ordered Zr₀.₈₇₅Ti₀.₁₂₅O₂ (P1); r2SCAN; ρ: 5.74 g/cm3; cohesive energy of the solid: 7.41 eV per atom
AlScSe₃ (C2/m); r2SCAN+rVV10; ρ: 4.09 g/cm3; formation energy with respect to competing phases: 36 meV/atom; cohesive energy of the solid: 4.66 eV per atom
Sb₂SiZn (I4̄2d); r2SCAN; ρ: 5.10 g/cm3
AlP₂RbZn (P3m1); r2SCAN; ρ: 3.48 g/cm3; formation energy with respect to competing phases: -14 meV/atom; cohesive energy of the solid: 3.16 eV per atom
PbNbSe2 (P-6m2); r2SCAN; ρ: 7.72 g/cm3; formation energy with respect to competing phases: -12 meV/atom; cohesive energy of the solid: 4.41 eV per atom; total DOS at the Fermi energy: 0.46 per eV per atom
ILa (R3̄m); r2SCAN+rVV10; ρ: 6.66 g/cm3; cohesive energy of the solid: 4.05 eV per atom; total DOS at the Fermi energy: 0.611 per eV per atom
BrN₂SmTh (P3m1); r2SCAN; ρ: 7.73 g/cm3; formation energy with respect to competing phases: 9 meV/atom
Ba₂Cu₂Ga (P3̄m1); r2SCAN; ρ: 5.04 g/cm3; formation energy with respect to competing phases: 26 meV/atom; cohesive energy of the solid: 3.13 eV per atom; total DOS at the Fermi energy: 0.71 per eV per atom